Calculated properties

Formula & Case & Method & Remark & Result \\
\hline
Si(100)-2×1:H, with a single H on every dimer atom & reaction [C4H9O3P]H* + MoO2Cl2 → [C4H9O3P]MoO2Cl* + HCl at a full inhibitor layer of butylphosphonic acid (bound by BuPO3H2 + H* → PC4H10O3* + H2; 5.1 per nm²), surface cell area 1.18 nm² & optB88-vdW//r2SCAN+rVV10 & not checked against measurements; a chelated product may be lower & ΔE$_{rxn}$ (separated reactants → separated products) 1.52 eV \\
otherwise H-terminated Si(001)-(2×1) & reaction SiH2Cl* + H* → SiH2* + HCl(g) (elimination from an adsorbed fragment; the group's Cl leaves with the other site's H, and its Si atom bonds to that site) at neighbouring atoms of two dimers in one row (Ge-SiH2Cl and Ge-H), 2.36 nm² supercell & HSE06-D3(BJ)//r2SCAN+rVV10 & not checked against measurements & energy of reaction to the separated products 1.85 eV; energy of reaction to the adsorbed products (desorption not included) 1.60 eV; product desorption energy 0.25 eV \\
reaction Ru(EtCp)(dmpd)* → Ru(CH3C(CH)CHC(CH2)CH3)(EtCp)* + H* on Ru(10-15) & dmpd: 2,4-dimethylpentadienyl & rev-vdW-DF2 & this method puts whole depositions too far uphill & reaction energy with each species adsorbed separately -1.50 eV \\
*SiBrI$_{2}$ → *SiBrI + *I on Mo$_{3}$Si(110) (Si-terminated) & - & RPBE//rev-vdW-DF2 & not checked against measurements & reaction energy with each species adsorbed separately 0.00 eV \\
*CCCHCHCHCHCHO + *O → *CCCHCHCHCHCO + *OH on Cu(111) & - & optB88-vdW//rev-vdW-DF2 & not checked against measurements & reaction energy with each species adsorbed separately -0.08 eV \\
β-Si$_{3}$N$_{4}$(0001) with surface group densities of 6.0 nm⁻² (OH) and 6.0 nm⁻² (NH) & reaction Mo(CO)6 → Mo(CO)5* + CO, surface cell area 1.50 nm² & optB88-vdW//r2SCAN+rVV10 & not checked against measurements; the slab has a lower form & ΔE, separated reactants → adsorbed products 0.34 eV; ΔE$_{rxn}$ (separated reactants → separated products) 0.48 eV; by-product desorption energy 0.14 eV \\
bare Mo(110) & reaction AlMe* → Al* + Me* (further dissociation; following AlMe3 → AlMe2* + Me* and then AlMe2* → AlMe* + Me*; the grafted Al is bonded to four Mo of the surface), 1.12 nm² cell & RPBE//r2SCAN+rVV10 & not checked against measurements & reaction energy for forming the product at the most favourable site found 0.31 eV \\
*C$_{2}$H$_{2}$ + *O → *CHC + *OH on Pt(111) & - & optB88-vdW//rev-vdW-DF2 & not checked against measurements & reaction energy with each species adsorbed separately 0.74 eV \\
W(CO)$_{6}$(a) → W(CO)$_{5}$(a) + CO(a) at the Si-terminated WSi$_{2}$(112) surface, tetragonal polymorph & - & rev-vdW-DF2 & this method puts whole depositions too far uphill & reaction energy with each species adsorbed separately -0.40 eV \\
bare W(110) & reaction [C5H14NSi]* + Hf(MeCp)2Me(OMe) → Me* + [C5H14NSi]Hf(MeCp)2(OMe)* (Hf(MeCp)2Me(OMe) = methoxo(methyl)bis(methylcyclopentadienyl)hafnium) at a full inhibitor layer of (dimethylamino)trimethylsilane (bound by SiMe3(NMe2) → SiC5H14N* + ½ H2; 2.0 per nm²), 1.48 nm² cell & optB88-vdW//r2SCAN+rVV10 & not checked against measurements; other bonds change too & ΔE, separated reactants → adsorbed products -0.13 eV \\
reaction Al(CH3CH(CH2)CH3)2(EtCp)* → Al(CH3CH(CH2)CH3)2* + (EtCp)* on Al/Ir-terminated IrAl(110) & - & rev-vdW-DF2 & this method puts whole depositions too far uphill & reaction energy with each species adsorbed separately -0.14 eV \\
methylated amorphous SiO$_{2}$ as a model for SiOCH, with 2.8 Si–CH$_{3}$ nm⁻² and 1.4 OH nm⁻² & reaction O-H* + AlCl3 → O-AlCl2* + HCl at a full inhibitor layer of (dimethylamino)trimethylsilane (bound by SiMe3(NMe2) + H* → SiC3H9* + C2H7N; 0.7 per nm²), surface cell area 1.45 nm² & rev-vdW-DF2//r2SCAN+rVV10 & not checked against measurements; one patch of a glass that a learned potential made; the slab may have a lower form & ΔE$_{rxn}$ (separated reactants → separated products) 0.65 eV \\
*CHNH → *CNH + *H on Al$_{3}$Ta(110) (Al-terminated) & - & optB88-vdW//rev-vdW-DF2 & not checked against measurements & reaction energy with each species adsorbed separately 0.97 eV \\
otherwise bare Ge(001)-(2×1) & reaction SiH2CH3* → SiH2* + CH3* (decomposition of an adsorbed fragment; the group's CH3 moves to a surface Ge atom that is two bonds from its site, and its Si atom bonds to a surface Ge atom that is two bonds from its site) at the two atoms of one dimer (Ge-SiH2CH3 and Ge-H), 2.56 nm² supercell & r2SCAN+rVV10 & not checked against measurements; a state with two lone dangling bonds may have a lower, spin-polarized form & reaction energy, E(products) − E(reactants) 0.23 eV \\
elementary step CoH(PF$_{3}$)$_{2}$* + * → Co(PF$_{3}$)$_{2}$* + H* on Co(0001) & - & r2SCAN+rVV10//rev-vdW-DF2 & this method puts whole depositions too far uphill; a bond is so stretched that an adsorbate may be little more than its pieces; a ligand is bound by another atom than usual & reaction energy with each species adsorbed separately -0.60 eV \\
amorphous InGaZnO4 with 6.9 OH per nm² & reaction O-H* + O-SiH2(NHtBu)* → (O)2SiH2* + tBuNH2 (later ligand exchange; following O-H* + SiH2(NHtBu)2 → O-SiH2(NHtBu)* + tBuNH2; the grafted Si is bonded to one O of the surface), 1.16 nm² cell & rev-vdW-DF2//r2SCAN+rVV10 & not checked against measurements; may be largely strain; one patch of a glass that a learned potential made & energy of reaction to the adsorbed products (desorption not included) 0.56 eV \\
otherwise hydrogen-covered GaN (0001) face with a single Sc atom incorporated at the closest equivalent outermost-layer site not directly bonded to the reaction center & reaction NH2* + H* → NH3(g) (recombinative desorption) at two neighbouring top atoms (Ga-NH2 and Ga-H), three-quarters of the surface atoms H-terminated, A = 1.05 nm² per cell & HSE06-D3(BJ)//r2SCAN+rVV10 & not checked against measurements; the surface rearranged as it relaxed & energy of reaction to the separated products 3.07 eV; energy of reaction to the adsorbed products (desorption not included) 2.04 eV; product desorption energy 1.03 eV \\
hydroxylated monoclinic ZrO2(-111), with 4.5 bridging OH per nm² & reaction C5H7O2* + H* → Hacac at a full inhibitor layer of acetylacetone (enol) (bound by Hacac + OH* → C5H7O2* + H2O; 3.0 per nm²), 1.33 nm² cell & rev-vdW-DF2//r2SCAN+rVV10 & r2SCAN+rVV10 missed its lab check on layers' densities and losses & ΔE$_{rxn}$ (separated products) 1.96 eV \\
TiN(111) surface with 1 ML of NH at the lattice positions of the next N layer & reaction N-H* + MoO2Cl2 → N-MoO2Cl* + HCl, surface cell area 0.93 nm² & rev-vdW-DF2//r2SCAN+rVV10 & not checked against measurements & ΔE, separated reactants → adsorbed products -1.07 eV; ΔE$_{rxn}$ (separated reactants → separated products) -0.87 eV; by-product desorption energy 0.21 eV \\
Si$_{0.25}$Ge$_{0.75}$(001) 2×1 surface with spectator H adatoms away from the reaction site, its in-plane lattice fixed to that of Si (−3.0% strain) & reaction Cl* + H* → HCl(g) (recombinative desorption) at the two atoms of one dimer (Si-Cl and Si-H), 2.36 nm² supercell & r2SCAN+rVV10 & not checked against measurements; one random arrangement of the alloy & energy of reaction to the separated products 3.03 eV \\
amorphous TiO2 with 4.1 OH per nm² & reaction O-H* + MoCl5 → O-MoCl4* + HCl at a full inhibitor layer of butylphosphonic acid (bound by BuPO3H2 + OH* → PC4H10O3* + H2O; 3.4 per nm²), less one molecule per cell,, 1.46 nm² cell & HSE06-D3(BJ)//r2SCAN+rVV10 & not checked against measurements; one patch of a glass that a learned potential made; the reference layer relaxed to a lower form & ΔE$_{rxn}$ (separated reactants → separated products) 0.82 eV \\
a-HfO$_{2}$ slab with 6.7 surface OH per nm² & reaction Hf(NMe2)4 → HfC8H24N4(H)* (in which the surface's O-H bond parts, with what it took from the surface in brackets; Hf(NMe2)4 = tetrakis(dimethylamido)hafnium) at a full inhibitor layer of trimethoxy(phenyl)silane (bound by SiPh(OMe)3 + H* → SiC8H11O2* + CH4O; 2.5 per nm²), less one molecule per cell,, surface cell area 1.19 nm² & HSE06-D3(BJ)//r2SCAN+rVV10 & not checked against measurements; a product has no bond to the surface, and might desorb; one patch of a glass that a learned potential made; the reference layer relaxed to a lower form & ΔE, separated reactants → adsorbed products -0.47 eV \\
*CH$_{3}$CHCHC(CH$_{3}$)O → *CH$_{3}$CCHC(CH$_{3}$)O + *H on RuAl(100) (Al-terminated) & - & r2SCAN+rVV10//rev-vdW-DF2 & not checked against measurements & reaction energy with each species adsorbed separately 1.19 eV \\
elementary step RhO$_{2}$* + * → RhO* + O* on Rh(111) & - & RPBE//rev-vdW-DF2 & this method puts whole depositions too far uphill & reaction energy with each species adsorbed separately 0.07 eV \\
SiClF$_{3}$* -> SiF$_{3}$* + Cl* on δ-Ni$_{2}$Si(100) with Ni termination, in the b < a < c setting & - & rev-vdW-DF2 & not checked against measurements & reaction energy with each species adsorbed separately -0.93 eV \\
CH$_{3}$I* → CH$_{3}$* + I* on Al/Sc-terminated Al$_{3}$Sc(111) & - & RPBE//rev-vdW-DF2 & not checked against measurements & reaction energy with each species adsorbed separately -1.27 eV \\
a-SiC:H with 42 at.% H (modeled as Si$_{40}$C$_{44}$H$_{60}$) & reaction Si-Si + NH3 → Si-NH2 + H-Si of one molecule with one Si-Si bond, at one 2.39 Å bond picked for a low product, with the attacked Si bonded to 1 H, 2 C and 1 Si, and the leaving Si to 2 C and 2 Si at angles of 95°, 115° and 130° to the bond & r2SCAN on r2SCAN+rVV10 geometries & the same calculation in r2SCAN+rVV10 missed its lab check on reaction energies; the glass is a bond-switching model & energy of the product minus that of the free molecule plus the empty glass -0.14 eV \\
reaction Al(C2H5)(acac)* → Al(acac)* + C2H5* on Al/Co-terminated CoAl(110) & acac: acetylacetonate & optB88-vdW//rev-vdW-DF2 & this method puts whole depositions too far uphill; the program warned about an electronic state & reaction energy with each species adsorbed separately 0.30 eV \\
CH$_{3}$C* dissociation into CH$_{3}$* and C* on the Si-terminated NbSi$_{2}$(10-12) surface & - & optB88-vdW//rev-vdW-DF2 & not checked against measurements & reaction energy with each species adsorbed separately 0.35 eV \\
surface step RuH(PF$_{3}$)$_{4}$(ads) → Ru(PF$_{3}$)$_{4}$(ads) + H(ads) on CsCl-structured RuSi(110) with mixed Ru/Si termination & - & RPBE//rev-vdW-DF2 & this method puts whole depositions too far uphill & reaction energy with each species adsorbed separately -0.10 eV \\
H-free amorphous silicon oxycarbide with 9 at.% C (Si$_{42}$C$_{10}$O$_{64}$ model) & reaction Si-C + NH3 → Si-NH2 + H-C of one molecule with one Si-C bond, attack at Si with 2 O and 2 C nearest neighbors, breaking a typical 1.89 Å bond to C, which has 4 Si neighbors and bond angles of 84°, 103° and 112° with that bond & rev-vdW-DF2 on r2SCAN+rVV10 geometries & the same calculation in r2SCAN+rVV10 missed its lab check on reaction energies; the glass is a bond-switching model; other bonds change too & energy of the product minus that of the free molecule plus the empty glass 1.00 eV \\
a-Al$_{2}$O$_{3}$ slab with 7.2 surface OH per nm² & reaction BuNH2* → BuNH2 at a full inhibitor layer of butylamine (bound by BuNH2 + OH* → C4H10N* + H2O; 3.6 per nm²), surface cell area 1.11 nm² & r2SCAN+rVV10 & this method missed its lab check on layers' densities and losses; one patch of a glass that a learned potential made; other bonds change too; the slab has a lower form & ΔE$_{rxn}$ (separated products) 1.09 eV \\